DFT results

AuHf$_{3}$N (space group #221), biaxial ε$_{∥}$ = +1%, (110) plane by HSE06 => electronic DOS in a window of about ±0.2 eV centered on the Fermi energy 0.359 states/eV per atom
BaIn$_{3}$Mg (space group #119), pressure: 2 GPa by HSEsol => electronic DOS in a window of about ±0.2 eV centered on the Fermi energy 0.253 states/eV per atom
CuPtRhTi (space group #47), pressure: 3 GPa by HSE06 => electronic DOS in a window of about ±0.2 eV centered on the Fermi energy 0.144 states/eV per atom
Al$_{6}$Ge$_{2}$Mn (space group #189), fixed MnAl$_{6}$Si$_{2}$ cell by HSE06 => electronic DOS in a window of about ±0.2 eV centered on the Fermi energy 0.213 states/eV per atom, polycrystalline shear modulus in the Voigt-Reuss-Hill approximation 65.94 GPa, Young's modulus (Voigt–Reuss–Hill average) 166.6 GPa, single-crystal elastic constant C11 214.4 GPa, single-crystal elastic constant C12 83.12 GPa, single-crystal elastic constant C13 76.77 GPa
HfIrMnRh (space group #216) by LAK => electronic DOS in a window of about ±0.2 eV centered on the Fermi energy 0.212 states/eV per atom, Fermi-surface average of v$_{F}$ 5.033 10⁵ m/s, spin polarisation of the electronic states near the Fermi level 85.96 %, highest spin moment of any atom 4.062 μ_B
SiTe$_{2}$ (space group #140) by WC => electronic DOS in a window of about ±0.2 eV centered on the Fermi energy 0.456 states/eV per atom
BSe (space group F-43m) by MGGAC => electronic DOS in a window of about ±0.2 eV centered on the Fermi energy 0.769 states/eV per atom, Fermi-surface average of v$_{F}$ 6.810 10⁵ m/s
Pd$_{7}$Ti (space group #225), pressure: 3 GPa by LAK => electronic DOS in a window of about ±0.2 eV centered on the Fermi energy 1.000 states/eV per atom
Sr6Pt2Au (space group P-31m), -2.4% biaxial strain in the (0001) plane by PBEsol (remark: doubtful: the k-mesh, or the interpolation on it, may be too coarse) => electronic DOS in a window of about ±0.2 eV centered on the Fermi energy 0.486 states/eV per atom
Ni$_{2}$Ru$_{7}$ (space group #71) by HSE06 => electronic DOS in a window of about ±0.2 eV centered on the Fermi energy 0.835 states/eV per atom
CoMn$_{5}$ (space group #47) by TASK => electronic DOS in a window of about ±0.2 eV centered on the Fermi energy 0.910 states/eV per atom
C$_{3}$HfSiTi$_{3}$ (space group #160), -0.5% uniaxial deformation along [0001] by r²SCAN => electronic DOS in a window of about ±0.2 eV centered on the Fermi energy 0.262 states/eV per atom, strain energy E$_{s}$ 0.296 meV atom⁻¹, uniaxial stress (tension positive) -1.595 GPa
Ga$_{2}$Pt$_{2}$ScSr (space group #164) by HSEsol => electronic DOS in a window of about ±0.2 eV centered on the Fermi energy 0.493 states/eV per atom
InAl2 (space group P-3m1), -1% biaxial strain in the (0001) plane by rSCAN => electronic DOS in a window of about ±0.2 eV centered on the Fermi energy 0.402 states/eV per atom, Fermi-surface average of v$_{F}$ 13.39 10⁵ m/s
SnWS2Se2 (space group C2/m) by LDA => electronic DOS in a window of about ±0.2 eV centered on the Fermi energy 0.437 states/eV per atom
NiSiZr (space group #189) by vdW-DF-C09 => electronic DOS in a window of about ±0.2 eV centered on the Fermi energy 0.551 states/eV per atom